First-principles data

Within GGA-PBE, a sheet of HfZrS4 (+1.5% biaxial strain in its plane) is found to have an orientationally averaged effective hole mass (harmonic average) of 0.271 m_e, an E$_{strain}$ of 5.008 meV atom⁻¹ and an average in-plane stress (tensile positive) of 1.339 N/m. Sc$_5$GaN$_6$ (space group #187) was studied in GGA-PBEsol, where its orientationally averaged effective hole mass (harmonic average) equals 0.304 m_e, its isotropic shear modulus μ (Hill approximation) equals 69.25 GPa, its Young's modulus (Voigt–Reuss–Hill average) equals 183.1 GPa, its ν$_H$ equals 0.322 and its longitudinal wave velocity of the polycrystalline aggregate equals 8.041 km/s. Within PBEsol+D3(BJ), MgCdHgSe$_3$ (space group #156) is found to have an orientationally averaged effective hole mass (harmonic average) of 0.140 m_e. Ag$_6$AsPS$_6$ (space group #146) (+2.4% [0001] uniaxial strain, lateral dimensions fixed) was studied in GGA-PBEsol, where its orientationally averaged effective hole mass (harmonic average) equals 0.544 m_e, its E$_{strain}$ equals 0.905 meV atom⁻¹ and its applied uniaxial stress (σ > 0 for tension) equals 0.663 GPa. InSc$_3$O$_6$ (space group #146) was studied in GGA-PBEsol, where its orientationally averaged effective hole mass (harmonic average) equals 2.453 m_e. CdHgZn$_2$S$_4$ (space group #8) was studied in AM05, where its orientationally averaged effective hole mass (harmonic average) equals 0.300 m_e, its isotropic shear modulus μ (Hill approximation) equals 21.96 GPa, its Young's modulus (Voigt–Reuss–Hill average) equals 59.15 GPa, its ν$_H$ equals 0.346 and its longitudinal wave velocity of the polycrystalline aggregate equals 4.211 km/s. Mg$_2$ZrO$_4$ (space group #74) (+3% [010] uniaxial strain) was studied in GGA-PBEsol (remark: doubtful), where its orientationally averaged effective hole mass (harmonic average) equals 1.264 m_e. alpha-Ga2O3 (space group R-3c) (-1.5% uniaxial strain along [1-100]) was studied in GGA-PBEsol (remark: doubtful), where its orientationally averaged effective hole mass (harmonic average) equals 1.290 m_e.